Computed values

crystal & space group & case & method & remark & result \\
\hline
ordered Mg$_{0.25}$Zn$_{0.75}$Se & P$\bar{4}$3m & tin replacing selenium (SnSe), an ordered alloy, with the pure elements as reservoirs & r²SCAN with HSE06 band edges & not checked against measurements & formation energy with the Fermi level at midgap 4.27 eV; lowest-formation-energy charge state at midgap 0.00 e \\
GeAsSe & Pnna & interstitial Mn, with the pure elements as reservoirs & r²SCAN+rVV10 with HSE06 band edges & a lower state may be missing; not checked against measurements & formation energy with the Fermi level at midgap 0.23 eV; lowest-formation-energy charge state at midgap 2 e \\
ordered In$_{0.25}$Al$_{0.75}$As & P$\bar{4}$3m & silicon replacing arsenic (SiAs), an ordered alloy, with the pure elements as reservoirs & HSE & not checked against measurements & formation energy with the Fermi level at midgap 1.72 eV; lowest-formation-energy charge state at midgap -1 e; E$_{f}$(q = -1, E$_{F}$ = E$_{VBM}$) 2.79 eV \\
zincblende ZnS & F$\bar{4}$3m & gold replacing zinc (AuZn), with the pure elements as reservoirs & r²SCAN with HSE06 band edges & not checked against measurements & formation energy with the Fermi level at midgap 2.68 eV; lowest-formation-energy charge state at midgap -1 e \\
ordered Mg$_{0.5}$Zn$_{0.5}$Se & P$\bar{4}$m2 & sulfur replacing selenium (SSe), an ordered alloy, with the pure elements as reservoirs & r²SCAN+rVV10 with HSE06 band edges & not checked against measurements & formation energy with the Fermi level at midgap -0.28 eV; lowest-formation-energy charge state at midgap 0.00 e \\
ordered Mg$_{0.75}$Cd$_{0.25}$Te & P$\bar{4}$3m & antimony replacing cadmium (SbCd), an ordered alloy, with the pure elements as reservoirs & rev-vdW-DF2 with HSE06 band edges & not checked against measurements & formation energy with the Fermi level at midgap 1.85 eV; lowest-formation-energy charge state at midgap 1 e \\
tetragonal perovskite BaTiO$_{3}$ & - & bismuth replacing barium (BiBa), with the pure elements as reservoirs & HSE & the perfect host is probably unstable at 0 K; not checked against measurements & formation energy with the Fermi level at midgap 3.71 eV; lowest-formation-energy charge state at midgap 1 e; E$_{f}$(q = +1, E$_{F}$ = E$_{VBM}$) 2.04 eV \\
stibnite Sb$_{2}$S$_{3}$ & - & copper in an interstitial position (Cu$_\text{i}$), with the pure elements as reservoirs & HSE & a lower state may be missing; not checked against measurements & formation energy with the Fermi level at midgap 0.00 eV; lowest-formation-energy charge state at midgap 1 e; E$_{f}$(q = +3, E$_{F}$ = E$_{VBM}$) -1.00 eV; E$_{f}$(q = +1, E$_{F}$ = E$_{VBM}$) -0.92 eV; E$_{f}$(q = -1, E$_{F}$ = E$_{VBM}$) 1.92 eV; E$_{f}$(q = -3, E$_{F}$ = E$_{VBM}$) 5.14 eV \\
monoclinic As2Se3 & P21/c & interstitial Cr, with the pure elements as reservoirs & r²SCAN+rVV10 with HSE06 band edges & a lower state may be missing; not checked against measurements & formation energy with the Fermi level at midgap 0.08 eV; lowest-formation-energy charge state at midgap 2 e \\
ordered Ga$_{0.75}$Al$_{0.25}$P & P$\bar{4}$3m & palladium replacing gallium (PdGa), an ordered alloy, with the pure elements as reservoirs & rev-vdW-DF2 with HSE06 band edges & not checked against measurements & formation energy with the Fermi level at midgap 2.08 eV; lowest-formation-energy charge state at midgap -1 e \\
WO$_{3}$ & P2$_{1}$/c & calcium replacing tungsten (CaW), with the pure elements as reservoirs & rev-vdW-DF2 with HSE06 band edges & not checked against measurements & formation energy with the Fermi level at midgap 5.55 eV; lowest-formation-energy charge state at midgap -2 e \\
ordered GeSe$_{0.25}$S$_{0.75}$ & P$\bar{1}$ & iodine replacing sulfur (IS), an ordered alloy, on the 2i site with 3 Ge neighbours at a mean 2.43 Å, with the pure elements as reservoirs & HSE & not checked against measurements & formation energy with the Fermi level at midgap 1.12 eV; lowest-formation-energy charge state at midgap 1 e; E$_{f}$(q = +1, E$_{F}$ = E$_{VBM}$) 0.30 eV; E$_{f}$(q = 0, E$_{F}$ = E$_{VBM}$) 1.74 eV \\